Computed values

Sr6IrAu in C2/m
functional: r2SCAN+rVV10
number of 5d electrons per iridium atom in filled states: 9.0
iridium 5d band centre (filled states only, Fermi level at zero): -1.85 eV
number of 5d electrons per gold atom in filled states: 9.9
gold 5d band centre (filled states only, Fermi level at zero): -4.90 eV

CrUSe4 in P2/m
functional: r2SCAN+rVV10
number of 3d electrons per chromium atom in filled states: 4.7
occupied Cr 3d band centre relative to the VBM: -1.80 eV
number of 6d electrons per uranium atom in filled states: 2.6
number of 5f electrons per uranium atom in filled states: 2.8
occupied U 5f band centre relative to the VBM: -0.65 eV
number of 4p electrons per selenium atom in filled states: 4.3

BaCaAuTe3 in Cmcm
functional: r2SCAN+rVV10
number of 5p electrons per tellurium atom in filled states: 5.0
tellurium 5p band centre (filled states only, Fermi level at zero): -1.84 eV

Ni3FeTe4 in P-43m
functional: DFT-r2SCAN
number of 3d electrons per nickel atom in filled states: 8.9
nickel 3d band centre (filled states only, Fermi level at zero): -1.87 eV
number of 3d electrons per iron atom in filled states: 6.7
iron 3d band centre (filled states only, Fermi level at zero): -3.14 eV
number of 5s electrons per tellurium atom in filled states: 1.8
tellurium 5s band centre (filled states only, Fermi level at zero): -11.86 eV

MnAu6Ge in I4/mmm
functional: DFT-r2SCAN
number of 4p electrons per germanium atom in filled states: 2.9
germanium 4p band centre (filled states only, Fermi level at zero): -4.12 eV

CaFeRhGe2 in I-4m2
functional: DFT-r2SCAN
number of 4p electrons per germanium atom in filled states: 3.3
germanium 4p band centre (filled states only, Fermi level at zero): -3.35 eV

La4Pt3Sn in Pmm2
functional: DFT-r2SCAN
number of 5d electrons per lanthanum atom in filled states: 2.1
lanthanum 5d band centre (filled states only, Fermi level at zero): -2.38 eV
number of 4f electrons per lanthanum atom in filled states: 0.2
lanthanum 4f band centre (filled states only, Fermi level at zero): -2.10 eV
number of 5d electrons per platinum atom in filled states: 9.0
platinum 5d band centre (filled states only, Fermi level at zero): -3.28 eV

Au2ZnGa8 in C2/m
functional: DFT-r2SCAN
number of 5d electrons per gold atom in filled states: 9.6
gold 5d band centre (filled states only, Fermi level at zero): -5.29 eV
number of 3d electrons per zinc atom in filled states: 9.9
zinc 3d band centre (filled states only, Fermi level at zero): -7.96 eV
number of 4s electrons per gallium atom in filled states: 1.2
gallium 4s band centre (filled states only, Fermi level at zero): -6.00 eV

Ca2Ag4InAl3 in P-4m2
functional: DFT-r2SCAN
number of 3p electrons per aluminum atom in filled states: 2.7
aluminum 3p band centre (filled states only, Fermi level at zero): -2.47 eV

TlRa2SbO6 in Fm-3m
functional: DFT-r2SCAN
number of 5p electrons per antimony atom in filled states: 1.1
antimony 5p band centre (filled states only, Fermi level at zero): -4.05 eV
number of 2p electrons per oxygen atom in filled states: 5.2
oxygen 2p band centre (filled states only, Fermi level at zero): -1.51 eV

Sn2(BF4)F3 in Pnma
functional: r2SCAN+rVV10
number of 2p electrons per fluorine atom in filled states: 5.6
occupied F 2p band centre relative to the VBM: -4.11 eV

Sm2Fe17H3 in R-3m
functional: DFT-r2SCAN
number of 5d electrons per samarium atom in filled states: 2.5
samarium 5d band centre (filled states only, Fermi level at zero): -2.51 eV
number of 3d electrons per iron atom in filled states: 6.7
iron 3d band centre (filled states only, Fermi level at zero): -2.51 eV
number of 1s electrons per hydrogen atom in filled states: 1.2
hydrogen 1s band centre (filled states only, Fermi level at zero): -6.88 eV

AgAsOSe in P2_1
functional: DFT-r2SCAN
number of 2p electrons per oxygen atom in filled states: 4.7
occupied O 2p band centre relative to the VBM: -4.63 eV
number of 4p electrons per selenium atom in filled states: 4.6
occupied Se 4p band centre relative to the VBM: -2.72 eV

Mg2FeO4 in Fd-3m
functional: r2SCAN+U
number of 3d electrons per iron atom in filled states: 5.6
iron 3d band centre (filled states only, Fermi level at zero): -5.13 eV
number of 2p electrons per oxygen atom in filled states: 5.2
oxygen 2p band centre (filled states only, Fermi level at zero): -2.19 eV

Au5Al3 in P4/mmm
functional: DFT-r2SCAN
number of 5d electrons per gold atom in filled states: 9.6
gold 5d band centre (filled states only, Fermi level at zero): -5.45 eV
number of 3p electrons per aluminum atom in filled states: 2.4
aluminum 3p band centre (filled states only, Fermi level at zero): -4.74 eV

BaNi2Cu3 in Cmcm
functional: DFT-r2SCAN
number of 5p electrons per barium atom in filled states: 6.0
barium 5p band centre (filled states only, Fermi level at zero): -13.62 eV
number of 3d electrons per nickel atom in filled states: 9.0
nickel 3d band centre (filled states only, Fermi level at zero): -1.47 eV
number of 3d electrons per copper atom in filled states: 9.8
copper 3d band centre (filled states only, Fermi level at zero): -2.92 eV